Calculated properties

When an ordered monolayer of the carboxylic acid C13H26O2 (R-COOH → RCOO* + H*, R = dodecyl, H* on a surface anion) on clean hexagonal La₂O₃(0001) (3.74 molecules per nm², 2 per cell) is calculated with rev-vdW-DF2 (remark: this kind of calculation missed its lab check; includes a rearrangement of the surface), the monolayer thickness (top atom of the uncoated surface to top atom of the molecules, excluding H) is 11.5 Å.

We ran rev-vdW-DF2 on the band of the antisymmetric Si-N stretch of NH bonded to two Si (2 modes per cell) at the reacting site before the step N-H* + HfBr4 → N-HfBr3* + HBr on β-Si₃N₄(0001) with 6.0 NH₂/nm² and 6.0 NH/nm² (1.5 nm² cell) (remark: such values missed their lab check in r2SCAN+rVV10; less sure, as it couples to atoms that were held) and found that its ω_harm (intensity-weighted mean) is 925 1/cm.

When an O atom (bonded to C, and to Al of the surface) of intact adsorbed acetylacetone (enol) on pristine surface of amorphous Al₂O₃ (coverage 0.90 per nm²) is calculated with HSE06 ΔSCF on r2SCAN+rVV10 geometries (remark: one small patch, and a learned potential made the glass; at best metastable, as a reacted form is lower), the O 1s core-level binding energy (CLBE, from the surface's pre-adsorption vacuum level, aligned to one measured peak) is 537.37 eV and the O 1s core-level shift with respect to the substrate line is 0.55 eV.

We ran rev-vdW-DF2 on a Ti adatom on bare GaAs(110) (remark: the same calculation in r2SCAN+rVV10 missed its lab check on barriers; the search for paths was incomplete; the adatom is metastable, as it's lower once it enters or rearranges the surface; it may sink or react before it hops; a saddle lies slightly off the traced path; it lies within the top layers, so is no ordinary adatom; assumes that the spin changes freely along the path; functionals disagree on its spin) and found that its E_d (hopping, easiest direction) is 0.833 eV.

We ran DFT-HSE06 on a vanadium dopant on an In site in bixbyite indium sesquioxide (charge 0, spin 1, on the In site with 6 O at a mean 2.19 Å, about C2 symmetry, nucleus: V with 6 O at 2.02 to 2.15 Å, part of the defect and with the most spin) and found that its integrated spin magnetization in the atom's Voronoi volume is 1.893 electrons, its local s-channel spin population (PAW-sphere projection) is 0.012 electrons, its atomic p spin population ρ_p (PAW sphere) is 0.014 electrons and its atomic d spin population ρ_d (PAW sphere) is 1.840 electrons.

When a Fe dopant on a Ga site paired with a Ge dopant on a Ga site in gallium(III) nitride (GaN) (charge +1, spin 5/2, about Cs symmetry, nucleus: Ga with 4 N at 1.93 to 1.99 Å, 3.18 Å from the atom with the most spin, mean of 2 alike) is calculated with PBEsol on HSE06 geometries (remark: the isotropic part lacks core polarization), the gallium-69 contact hyperfine constant is 11.1 MHz and the anisotropic part (A∥ − a_iso)/2 of the ⁶⁹Ga hyperfine interaction is 1.30 MHz.

When a Ga atom (bonded to 4 O; 3.88 Å from the defect) at interstitial H (charge -1; as H on metal; nearest metals Zn at 1.6 Å, Ga at 1.7 Å, Ga at 3.0 Å, Ga at 3.1 Å and Ga at 3.6 Å) in a-GaZnO (Ga:Zn = 5:1) is calculated with DFT-r2SCAN (remark: not checked against measurements; a learned potential made the glass; usually not the lowest form at this charge; without the cell's charged background, about 0.2 eV higher per unit of positive charge; with the core hole its sign may differ), the ΔE_B(Ga 1s, initial state) with respect to the pristine-film Ga average is -0.04 eV and the initial-state Ga 1s core-level shift (CLS) from the same atom's binding energy in the pristine structure is 0.06 eV.

When an ordered monolayer of the phosphonic acid C6H7O3P (R-PO(OH)2 → RPO3H* + H*, R = phenyl, H* on a surface anion) on pristine (010) surface of β-Ga₂O₃ (4.37 molecules per nm², 3 per cell) is calculated with rev-vdW-DF2 (remark: protons moved, so the layer isn't quite the equation's product), the average number of bonds formed with the substrate is 1.33 per molecule and the mean molecule–substrate oxygen–gallium bond distance is 1.90 Å.

When Clᵢ migration in gallium antimonide (GaSb) (path: the lowest for long-range travel, charge -1) is calculated with DFT-r2SCAN (remark: a rival form or path lies close; not checked against measurements), the migration barrier at a hydrostatic volumetric strain of -1.5% is 0.976 eV, the migration barrier at a hydrostatic volumetric strain of +1.5% is 0.977 eV, the lowest migration barrier over all orientations under -2% biaxial strain in the (001) plane is 0.923 eV, the lowest migration barrier over all orientations under +2% biaxial strain in the (001) plane is 0.920 eV, the lowest migration barrier over all orientations with uniaxial stress along [110] giving -1% strain is 0.926 eV and the lowest migration barrier over all orientations with uniaxial stress along [110] giving +1% strain is 0.912 eV.

When a Si dopant on a Hf site paired with a Ti dopant on a Hf site in o-hafnium dioxide (Pca2₁, No. 29) (in its lowest form at each charge) is calculated with DFT-r2SCAN (remark: the spin is unsure; not checked against measurements), the charge-state -2 relaxation volume, Fermi level pinned to the valence band edge is 3.5 Å^3, the relaxation volume at charge -2, Fermi level at the bottom of the conduction band is 0.0 Å^3, the strain derivative of the defect formation energy, dE_f/dε, for biaxial tension in the (001) plane, q = -2, E_F at the VBM is -71 meV/% and the strain derivative of the defect formation energy under uniaxial tension along [100], charge state -2, Fermi level at the VBM is 20 meV/%.

When a F dopant on an O site paired with a Ti dopant on a Hf site in HZO (HfZrO₄) (Pc, No. 7) (an ordered alloy, in its lowest form at each charge) is calculated with DD-r2SCAN (remark: the supercell may bias an open shell's anisotropy; not checked against measurements), the lowest eigenvalue of the elastic dipole tensor in charge state 0 (positive for lattice expansion) is -4.3 eV, the middle principal value of the elastic dipole tensor P_ij at q = 0 (positive = expands the crystal) is -1.4 eV and the P_1 in the 0 charge state (elastic dipole principal values ordered P_1 ≥ P_2 ≥ P_3, positive for dilatation of the crystal) is 0.2 eV.

We ran rev-vdW-DF2 on atomic H on Al-terminated RuAl(100) with 11.2 H per nm² preadsorbed (1.61 nm² cell) and found that its net atoms-in-molecules (AIM) charge of the adsorbate is -0.68 e, its work function change upon adsorption, ΔΦ is 0.22 eV and its highest-frequency harmonic mode of the adsorbate is 1830 1/cm.

When a Ga atom (bonded to 4 O; 3.83 Å from the defect) at an O vacancy holding two H (charge +2; as one H on metal and a hydroxyl; the missing O was bonded to 1 Ga and 2 Zn; nearest metals Ga at 1.7 Å, Zn at 2.1 Å, Zn at 2.1 Å, Zn at 2.9 Å and Zn at 3.8 Å) in a-GaZnO (Ga:Zn = 1:1) is calculated with LAK on r2SCAN geometries (remark: such values missed their lab check; a learned potential made the glass), the C_Q (e²qQ/h) of ⁷¹Ga is -13.9 MHz.

When a Ca dopant on a C site in 4H-silicon carbide (P6₃mc, No. 186) (4H polytype, hexagonal (h) C site, charge +2, Ca relaxed off the site) is calculated with DFT-r2SCAN (remark: rough, as its electronic state depends on the k-points), the smallest eigenvalue of the on-site force-constant matrix of Ca is 5.7 eV/Å², the middle eigenvalue of the on-site force-constant matrix of Ca is 14.3 eV/Å² and the maximum principal value of the onsite force-constant tensor Φ_ii of the calcium atom is 22.8 eV/Å².

When a Zn atom (bonded to 3 O; to 4 O without the defect; 1.82 Å from the defect) at an O vacancy holding one H (charge -1; as H on metal; the missing O was bonded to 2 In and 1 Zn; nearest metals In at 1.7 Å, Zn at 1.8 Å, In at 2.6 Å, Zn at 2.8 Å and In at 3.0 Å) in amorphous In-Zn oxide (In:Zn = 1:5) is calculated with DFT-r2SCAN (remark: such values missed their lab check; a learned potential made the glass; it may ionize in a larger cell; metals trap two of the electrons, and in HSE06 such forms are almost never as stable as charge +1), the ⁶⁷Zn quadrupole coupling C_Q (eQV_zz/h) is -13.1 MHz and the quadrupolar asymmetry is 0.62.

We ran DFT-r2SCAN on non-centrosymmetric orthorhombic Pca21 ZrO₂ co-substituted with N on 1.56% of the anion positions and Cl on 1.56% of the anion positions (stress-free, Zr32O62NCl cell, uniform polarization reversal through the tetragonal structure) (remark: not checked against measurements) and found that its ferroelectric switching barrier is 48.8 meV per formula unit, its ΔE between final and initial polarization states, E_final − E_initial, with dopants kept on their original sites is 3.3 meV per formula unit and its P_s along c (ΔP/2) is 50.4 μC cm⁻².

We ran DFT-r2SCAN on a P dopant on a Si site paired with an Y dopant on a Zr site in zirconium orthosilicate (ZrSiO₄) (I4₁/amd, No. 141) (charge 0, atom: P with 4 O at 1.53 to 1.55 Å, part of the defect) and found that its ground-state Bader charge of P is 3.75 e.

When a Ga atom (bonded to 4 O; to 5 O without the defect; 2.36 Å from the defect) at an O vacancy (charge +2; the missing O was bonded to 2 In and 2 Ga; nearest metals In at 2.2 Å, Ga at 2.3 Å, Ga at 2.4 Å, In at 2.7 Å and Ga at 3.3 Å) in amorphous InGaZnO₄ (a-InGaZnO₄) is calculated with HSE06 on r2SCAN geometries (remark: such values missed their lab check; a learned potential made the glass), the C_Q (e²qQ/h) of ⁷¹Ga is 9.9 MHz.

When the reaction Ir(EtCp)(cod)* → Ir(EtCp)* + cod* on Ir(211) precovered with 7.7 CO per nm² (1.82 nm² cell, cod: 1,5-cyclooctadiene) is calculated with harmonic transition-state theory on optB88-vdW//rev-vdW-DF2 (remark: the same calculation in rev-vdW-DF2 missed its lab check on clean surfaces' barriers; the path may rise further; only an estimate, as no saddle converged; may be too fast, as any rise to the separated fragments isn't counted), the 200 °C forward rate constant, log10(k/s⁻¹) is -23.1, the 300 °C forward rate constant, log10(k/s⁻¹) is -16.7, the 400 °C forward rate constant, log10(k/s⁻¹) is -12.1 and the decadic logarithm of the reactive sticking coefficient at 300 °C in the absence of blocking by the layer is -17.8.

We ran DFT-r2SCAN on Se_Si at a 60-degree perfect dislocation in silicon (Si) (Fd3̄m, No. 227) (Burgers vector 1/2⟨110⟩, line along ⟨110⟩, glide plane (111), core structure: glide set, with a 5/7 ring and its core atoms paired along the line, one defect per 15.4 Å of line) (remark: this method missed its lab check) and found that its segregation energy to the dislocation with E_F at VBM + 0.21 eV, sign chosen so that positive means attraction is 1.12 eV and its segregation energy to the dislocation with E_F at VBM + 0.34 eV, sign chosen so that positive means attraction is 1.27 eV.

When a surface Zn atom (bonded to 3 O, and to Si of the adsorbate; 0.3 Å above the adsorbate-free surface's top heavy atom) beside the adsorbed product of the step Si2Cl6 → SiCl3* + SiCl3* (SiCl3 = trichlorosilyl) on ZnO(101̄0) (wurtzite, clean surface) (coverage 0.75 per nm²) is calculated with r2SCAN ΔSCF on r2SCAN+rVV10 geometries (remark: its lab check passed, but had no case like this; its calibration, in a metal, may not carry over; the product may have lower forms), the Zn 2p3/2 core-level binding energy (CLBE, from the surface's pre-adsorption vacuum level, aligned to one measured peak) is 1026.91 eV.

When a single Zn adatom at a triangular-microfacet step edge (B step) on the (0001) face of Ru is calculated with transition-state theory on r2SCAN+rVV10 with PBEsol's prefactor (remark: this method missed its lab check on barriers; the slab's magnetism may be an artefact), the k_edge per path for hopping along the step foot (T = 25 °C) is 1e+06 s⁻¹, the k_edge per path for hopping along the step foot (T = 100 °C) is 1.9e+07 s⁻¹, the k_edge per path for hopping along the step foot (T = 250 °C) is 5.4e+08 s⁻¹ and the k_edge per path for hopping along the step foot (T = 400 °C) is 3.4e+09 s⁻¹.

We ran r2SCAN+rVV10 on a surface Ti atom (bonded to 5 O, and to O of the adsorbate; 0.8 Å below the adsorbate-free surface's top heavy atom) beside intact adsorbed CoCp(CO)2 on bare anatase TiO2(101) (coverage 0.86 per nm²) and found that its length of the shortest titanium–oxygen bond is 1.80 Å, its d_max(Ti–O) is 2.04 Å and its Ti–O(ads) bond length is 2.39 Å.

We ran DFT-HSE06 on interstitial O near the interface of orthorhombic Hf0.5Zr0.5O2(100) on amorphous SiO2 (1.6 Å into the orthorhombic Hf0.5Zr0.5O2 from interface 2, bonded to 2 Hf + 1 O + 1 Zr at charge +2, bonded to 1 Hf + 2 Zr at charge -2) (remark: one site in one model) and found that its spin-only total magnetic moment of the supercell, charge state +1 is 1 μ_B, its shortest bond length of the O atom, to O, charge state +1 is 1.310 Å, its IAO partial charge on O (charge state +1) is -0.12 e and its Hirshfeld spin moment of the O atom carrying the most spin, charge state +1 is 0.58 μ_B.